Calculated properties

Calculations on the (102) facet of bismuth copper oxytelluride (BiCuOTe) (P4/nmm, no. 129) with BEEF-vdW, on RPBE's structures yield an adsorption energy of H by BEEF-vdW of 0.07 eV, an adsorption energy of CH3 by BEEF-vdW of 0.37 eV and an adsorption energy of H less that of CH3 by BEEF-vdW of -0.29 eV.